Simulation summary

formula & space group & functional & E$_{f}$ [eV atom⁻¹] \\
\hline
GaZnScCa & F-43m, cubic & MACE-MPA-0 (machine-learned potential) & -0.4 \\
Ag$_{3}$CuMg$_{4}$Ba$_{4}$ & I4mm, tetragonal & PET-MAD-S 1.6 (machine-learned potential) & -0.2 \\